Formula & System & Theory & Remark & Result \\
\hline
a-SiC:H with 42 at.% H (modeled as Si40C44H60) & reaction Si-C + H2O → Si-OH + H-C of one molecule with one Si-C bond, at one 1.92 Å bond picked for a low transition state, with the attacked Si bonded to 1 H and 3 C, and the leaving C to 4 Si at angles of 82°, 110° and 130° to the bond & transition-state theory on r2SCAN+rVV10 & not checked against measurements; the glass is a bond-switching model; rough, as the saddle's unstable mode wasn't resolved; no tunnelling or back reaction & log₁₀(k0/s⁻¹) at 25 °C, with the zero-point term absorbed into the prefactor k0 12.4; intrinsic rate constant at 400 °C with the molecule in place at the bond (log10 of the value in s⁻¹) 5.2; log10 of the reaction rate per bond in s⁻¹ at 400 °C, in equilibrium with the gas at 1 bar -2.7; log₁₀(k0/s⁻¹) at 400 °C, with the zero-point term absorbed into the prefactor k0 12.4; intrinsic rate constant at 900 °C with the molecule in place at the bond (log10 of the value in s⁻¹) 8.2; log10 of the reaction rate per bond in s⁻¹ at 900 °C, in equilibrium with the gas at 1 bar 0.8 \\
a-InGaZnO (In:Ga:Zn = 2:1:1) & O atom (neighbours Zn at 1.98 Å (which has 5 O), In at 2.02 Å (5 O), In at 2.15 Å (6 O); 3.02 Å from the defect) at an O vacancy (charge 0; the missing O was bonded to 2 In and 1 Ga; nearest metals Ga at 1.6 Å, In at 1.9 Å, In at 2.6 Å, Zn at 2.7 Å and Zn at 2.9 Å) & r2SCAN & such values missed their lab check; a learned potential made the glass; the sign means little, as η is near 1 & ¹⁷O quadrupolar coupling constant C_Q -5.88 MHz; EFG tensor asymmetry 0.93 \\